cyclo[C(CC)CHCHCHCHCH]* + * → cyclo[C(CC)CCHCHCHCH]* + H* over Ru(10-15) by harmonic transition-state theory on r2SCAN+rVV10//rev-vdW-DF2 (remark: the same calculation in rev-vdW-DF2 missed its lab check on barriers) => 200 °C forward rate constant, log10(k/s⁻¹) 6.5, 300 °C forward rate constant, log10(k/s⁻¹) 7.6, 400 °C forward rate constant, log10(k/s⁻¹) 8.4, 300 °C reverse rate constant per site at unit coverages, log10(k/s⁻¹) 6.6
loss of one Cl atom from adsorbed SiHCl2 to the surface, forming SiHCl* and Cl*, on Si-terminated MoSi2(112) in the tetragonal phase by harmonic transition-state theory on rev-vdW-DF2 (remark: this method missed its lab check on barriers; no saddle, as the path falls straight to the products) => 200 °C forward rate constant, log10(k/s⁻¹) 11.2, 300 °C forward rate constant, log10(k/s⁻¹) 11.4, 400 °C forward rate constant, log10(k/s⁻¹) 11.6, 300 °C reverse rate constant per site at unit coverages, log10(k/s⁻¹) 8.2
the reaction CH3C(C)CH* → CH3CC* + CH* on Al-terminated γ-TiAl(110) by harmonic transition-state theory on RPBE//rev-vdW-DF2 => 200 °C forward rate constant, log10(k/s⁻¹) 5.0, 300 °C forward rate constant, log10(k/s⁻¹) 6.3, 400 °C forward rate constant, log10(k/s⁻¹) 7.3, 300 °C reverse rate constant per site at unit coverages, log10(k/s⁻¹) 4.1
formation of MoO(NH2)Cl3* and H* from MoO(NH3)Cl3* on the Mo/N-terminated β-Mo2N(001) slab by harmonic transition-state theory on rev-vdW-DF2 (remark: this method missed its lab check on barriers) => 200 °C forward rate constant, log10(k/s⁻¹) -0.6, 300 °C forward rate constant, log10(k/s⁻¹) 1.7, 400 °C forward rate constant, log10(k/s⁻¹) 3.3, 300 °C reverse rate constant per site at unit coverages, log10(k/s⁻¹) -0.5
reaction Ti(CH2)* → Ti* + CH2* on Si-terminated TiSi(210) (axes b < c < a) by harmonic transition-state theory on r2SCAN+rVV10//rev-vdW-DF2 (remark: the same calculation in rev-vdW-DF2 missed its lab check on barriers) => 200 °C forward rate constant, log10(k/s⁻¹) 8.1, 300 °C forward rate constant, log10(k/s⁻¹) 9.0, 400 °C forward rate constant, log10(k/s⁻¹) 9.7, 300 °C reverse rate constant per site at unit coverages, log10(k/s⁻¹) 11.3
reaction Ti(N(CH3)2)2Cl2* + Si* → Ti(N(CH3)2)2Cl* + SiCl* on Si-terminated C54-TiSi2(111) by harmonic transition-state theory on r2SCAN+rVV10//rev-vdW-DF2 (remark: the same calculation in rev-vdW-DF2 missed its lab check on barriers; the surface itself rearranges; the barrier may be too low, as DFT didn't follow the whole path) => base-10 logarithm of the per-site forward rate constant in s⁻¹ at 200 °C and unit coverages 4.9, base-10 logarithm of the per-site forward rate constant in s⁻¹ at 300 °C and unit coverages 6.3, base-10 logarithm of the per-site forward rate constant in s⁻¹ at 400 °C and unit coverages 7.4
the reaction SiH3N(CH3)2* → SiH2N(CH3)2* + H* on Ru/Si-terminated CsCl-type RuSi(110) by harmonic transition-state theory on RPBE//rev-vdW-DF2 (remark: the saddle has no imaginary mode on a rigid slab; it probably has a faster way to split) => 200 °C forward rate constant, log10(k/s⁻¹) 11.8, 300 °C forward rate constant, log10(k/s⁻¹) 12.0, 400 °C forward rate constant, log10(k/s⁻¹) 12.2, 300 °C reverse rate constant per site at unit coverages, log10(k/s⁻¹) 11.0, log10 of the reactive sticking coefficient at 300 °C -0.1
the reaction cyclo[C(C)CHCHCHCH]* + O* → cyclo[C(C)CCHCHCH]* + OH* on Ir(111) by harmonic transition-state theory on r2SCAN+rVV10//rev-vdW-DF2 (remark: the same calculation in rev-vdW-DF2 missed its lab check on barriers) => base-10 logarithm of the per-site forward rate constant in s⁻¹ at 200 °C and unit coverages -4.8, base-10 logarithm of the per-site forward rate constant in s⁻¹ at 300 °C and unit coverages -1.5, base-10 logarithm of the per-site forward rate constant in s⁻¹ at 400 °C and unit coverages 0.9, 300 °C reverse rate constant per site at unit coverages, log10(k/s⁻¹) 3.1
the reaction AlHCl* → AlCl* + H* on Al-terminated θ-CuAl2(001) by harmonic transition-state theory on RPBE//rev-vdW-DF2 => 200 °C forward rate constant, log10(k/s⁻¹) 6.7, 300 °C forward rate constant, log10(k/s⁻¹) 7.7, 400 °C forward rate constant, log10(k/s⁻¹) 8.5, 300 °C reverse rate constant per site at unit coverages, log10(k/s⁻¹) 11.2
reaction Rh(C2H4)2(Cp)* → Rh(cyclo[CCHCHCHCH])(C2H4)2* + H* on Rh(211) by harmonic transition-state theory on RPBE//rev-vdW-DF2 (remark: the barrier may be far too high, as the path may not begin at the reactant's lowest pose; only an estimate, as no saddle converged) => 200 °C forward rate constant, log10(k/s⁻¹) 8.5, 300 °C forward rate constant, log10(k/s⁻¹) 9.4, 400 °C forward rate constant, log10(k/s⁻¹) 10.1, 300 °C reverse rate constant per site at unit coverages, log10(k/s⁻¹) -4.8, log10 of the reactive sticking coefficient at 300 °C -7.0
the reaction SiH2Cl2* → SiHCl2* + H* on Mo(110) by harmonic transition-state theory on optB88-vdW//rev-vdW-DF2 (remark: the same calculation in rev-vdW-DF2 missed its lab check on barriers; it probably has a faster way to split; further bonds break past the saddle) => 200 °C forward rate constant, log10(k/s⁻¹) 12.9, 300 °C forward rate constant, log10(k/s⁻¹) 12.9, 400 °C forward rate constant, log10(k/s⁻¹) 13.0, 300 °C reverse rate constant per site at unit coverages, log10(k/s⁻¹) 10.1, log10 of the reactive sticking coefficient at 300 °C 0.0
reaction MoH2Cp2* → MoH2(cyclo[CCHCHCHCH])(Cp)* + H* on Si-terminated Mo3Si(110) by harmonic transition-state theory on optB88-vdW//rev-vdW-DF2 (remark: the same calculation in rev-vdW-DF2 missed its lab check on barriers) => 200 °C forward rate constant, log10(k/s⁻¹) 11.1, 300 °C forward rate constant, log10(k/s⁻¹) 11.5, 400 °C forward rate constant, log10(k/s⁻¹) 11.7, 300 °C reverse rate constant per site at unit coverages, log10(k/s⁻¹) 1.7, log10 of the reactive sticking coefficient at 300 °C 0.0
*AlCl3F → *AlCl3 + *F on RuAl(100) (Al-terminated) by harmonic transition-state theory on optB88-vdW//rev-vdW-DF2 (remark: the same calculation in rev-vdW-DF2 missed its lab check on barriers) => 200 °C forward rate constant, log10(k/s⁻¹) 6.5, 300 °C forward rate constant, log10(k/s⁻¹) 7.7, 400 °C forward rate constant, log10(k/s⁻¹) 8.6, 300 °C reverse rate constant per site at unit coverages, log10(k/s⁻¹) 9.6
decomposition of surface-bound SiH2CH3 to surface-bound CH3 and SiH2 on silicon-terminated Mo5Si3(110) by harmonic transition-state theory on r2SCAN+rVV10//rev-vdW-DF2 (remark: the same calculation in rev-vdW-DF2 missed its lab check on barriers) => 200 °C forward rate constant, log10(k/s⁻¹) -6.9, 300 °C forward rate constant, log10(k/s⁻¹) -3.5, 400 °C forward rate constant, log10(k/s⁻¹) -1.2, 300 °C reverse rate constant per site at unit coverages, log10(k/s⁻¹) 1.0
the reaction Ta(NH2)I4* → Ta(NH)I4* + H* on N-terminated ε-TaN(10-11) by harmonic transition-state theory on rev-vdW-DF2 (remark: this method missed its lab check on barriers; the barrier may be far too high, as the path may not begin at the reactant's lowest pose) => 200 °C forward rate constant, log10(k/s⁻¹) 3.2, 300 °C forward rate constant, log10(k/s⁻¹) 4.8, 400 °C forward rate constant, log10(k/s⁻¹) 6.0, 300 °C reverse rate constant per site at unit coverages, log10(k/s⁻¹) -4.8
elementary step BH2Cl* + * → BH2* + Cl* on Cu(111) by harmonic transition-state theory on rev-vdW-DF2 (remark: this method missed its lab check on barriers) => 200 °C forward rate constant, log10(k/s⁻¹) 9.8, 300 °C forward rate constant, log10(k/s⁻¹) 10.3, 400 °C forward rate constant, log10(k/s⁻¹) 10.7, 300 °C reverse rate constant per site at unit coverages, log10(k/s⁻¹) 10.5, log10 of the reactive sticking coefficient at 300 °C 0.0
C2H2* → 2 CH* on Al/Ni-terminated NiAl(110) by harmonic transition-state theory on RPBE//rev-vdW-DF2 => 200 °C forward rate constant, log10(k/s⁻¹) -2.6, 300 °C forward rate constant, log10(k/s⁻¹) 0.2, 400 °C forward rate constant, log10(k/s⁻¹) 2.1, 300 °C reverse rate constant per site at unit coverages, log10(k/s⁻¹) 4.3, log10 of the reactive sticking coefficient at 300 °C -4.5
surface reaction Al(CH3CH(CH2)CH3)3Cl(ads) + RhCl2(ads) → Al(CH3CH(CH2)CH3)2Cl(ads) + Rh(CH3CH(CH2)CH3)Cl2(ads) on RhAl(110) with Al/Rh termination by harmonic transition-state theory on optB88-vdW//rev-vdW-DF2 (remark: the same calculation in rev-vdW-DF2 missed its lab check on barriers; a much lower path may exist; further bonds break past the saddle) => base-10 logarithm of the per-site forward rate constant in s⁻¹ at 200 °C and unit coverages 0.8, base-10 logarithm of the per-site forward rate constant in s⁻¹ at 300 °C and unit coverages 3.0, base-10 logarithm of the per-site forward rate constant in s⁻¹ at 400 °C and unit coverages 4.5
SiFCH3* → CH3* + SiF* reaction on silicon-terminated IrSi(011) (axes b < a < c) by harmonic transition-state theory on rev-vdW-DF2 (remark: this method missed its lab check on barriers) => 200 °C forward rate constant, log10(k/s⁻¹) 3.4, 300 °C forward rate constant, log10(k/s⁻¹) 5.0, 400 °C forward rate constant, log10(k/s⁻¹) 6.2, 300 °C reverse rate constant per site at unit coverages, log10(k/s⁻¹) 5.8
hydrogen loss from adsorbed CNH (CNH* → CN* + H*) on the Ni/Si-terminated NiSi(010) slab with bulk axes b < a < c by harmonic transition-state theory on RPBE//rev-vdW-DF2 => 200 °C forward rate constant, log10(k/s⁻¹) 4.7, 300 °C forward rate constant, log10(k/s⁻¹) 6.2, 400 °C forward rate constant, log10(k/s⁻¹) 7.2, 300 °C reverse rate constant per site at unit coverages, log10(k/s⁻¹) 4.0
CH2CHCH(ads) → CHCHCH(ads) + H(ads) on CoAl(110) with mixed Al/Co termination by harmonic transition-state theory on RPBE//rev-vdW-DF2 => 200 °C forward rate constant, log10(k/s⁻¹) 8.2, 300 °C forward rate constant, log10(k/s⁻¹) 9.0, 400 °C forward rate constant, log10(k/s⁻¹) 9.6, 300 °C reverse rate constant per site at unit coverages, log10(k/s⁻¹) 8.3
surface reaction CH2CC(ads) + O(ads) → CHCC(ads) + OH(ads) on Co(0001) by harmonic transition-state theory on rev-vdW-DF2 (remark: this method missed its lab check on barriers) => base-10 logarithm of the per-site forward rate constant in s⁻¹ at 200 °C and unit coverages 0.6, base-10 logarithm of the per-site forward rate constant in s⁻¹ at 300 °C and unit coverages 2.8, base-10 logarithm of the per-site forward rate constant in s⁻¹ at 400 °C and unit coverages 4.3, 300 °C reverse rate constant per site at unit coverages, log10(k/s⁻¹) 6.1